Calculated properties

amorphous InGaZnO4, O atom (neighbours Ga at 1.81 Å (which has 4 O), Ga at 1.81 Å (4 O), In at 2.46 Å (5 O); 2.62 Å from the defect) at interstitial H (charge -1; as H on metal; nearest metals In at 1.9 Å, In at 2.0 Å, Ga at 3.2 Å, Ga at 3.3 Å and Ga at 3.4 Å) | r²SCAN (remark: such values missed their lab check; a learned potential made the glass; usually not the lowest form at this charge; includes a lasting rearrangement of the glass) | quadrupole coupling C_Q of ¹⁷O 5.14 MHz | field-gradient asymmetry η 0.09